Calculated properties

* La2ScAg in P4mm, (110) surface, 15.1 Å film: r2SCAN meta-GGA mean distance to the nearest neighbour 3.057 Å, distance between the film's outermost nuclei 12.82 Å, shortest distance between two atoms 2.769 Å
* FePt4 in I4/m, (100) surface, 9.2 Å film: r2SCAN meta-GGA mean distance to the nearest neighbour 2.665 Å, distance between the film's outermost nuclei 8.277 Å, shortest distance between two atoms 2.634 Å
* Ti5In6 in Immm, (001) surface, 13.2 Å film: r2SCAN meta-GGA mean distance to the nearest neighbour 2.846 Å, distance between the film's outermost nuclei 11.81 Å, shortest distance between two atoms 2.803 Å
* W<sub>2</sub>O<sub>3</sub>I<sub>4</sub> in C2/m, freestanding sheet, 2L: r2SCAN+rVV10 mean distance to the nearest neighbour 2.261 Å, height between the outermost atoms 13.67 Å, mean spacing of the layers 8.212 Å
* ditantalum silicide in Pnma, (100) surface, film thickness 13.4 Å: r2SCAN meta-GGA mean distance to the nearest neighbour 2.563 Å, distance between the film's outermost nuclei 12.25 Å, shortest distance between two atoms 2.474 Å
* Sc8InS4 in I4/m, (101) surface, 10.3 Å film: r2SCAN meta-GGA mean distance to the nearest neighbour 2.532 Å, distance between the film's outermost nuclei 9.565 Å, shortest distance between two atoms 2.457 Å
* Sc<sub>2</sub>Ta<sub>3</sub>C<sub>4</sub> in C2/m, (001) surface, film thickness 13.7 Å: r2SCAN meta-GGA mean distance to the nearest neighbour 2.172 Å, distance between the film's outermost nuclei 12.17 Å, shortest distance between two atoms 2.121 Å
* MgSnN2 in Pna21, (100) surface, 8.9 Å film: HSE06 hybrid DFT mean distance to the nearest neighbour 1.996 Å, distance between the film's outermost nuclei 6.901 Å, shortest distance between two atoms 1.958 Å
* Au<sub>2</sub>Ga<sub>2</sub>Sb in P6<sub>3</sub>/mmc, (0001) surface, film thickness 19.2 Å: r2SCAN meta-GGA mean distance to the nearest neighbour 2.661 Å, distance between the film's outermost nuclei 17.66 Å, shortest distance between two atoms 2.595 Å
* In<sub>5</sub>Sn in R32, (10-10) surface, film thickness 4.9 Å: DFT (PBEsol) mean distance to the nearest neighbour 3.045 Å, distance between the film's outermost nuclei 4.237 Å, shortest distance between two atoms 2.989 Å
* ordered InTe<sub>0.4</sub>Se<sub>0.2</sub>S<sub>0.4</sub> in R-3m, (11-20) surface, film thickness 6.2 Å: r2SCAN meta-GGA mean distance to the nearest neighbour 2.758 Å, distance between the film's outermost nuclei 4.653 Å, shortest distance between two atoms 2.590 Å
* MgScNi in Cmcm, (001) surface, film thickness 9.4 Å: r2SCAN meta-GGA mean distance to the nearest neighbour 2.564 Å, distance between the film's outermost nuclei 7.581 Å, shortest distance between two atoms 2.450 Å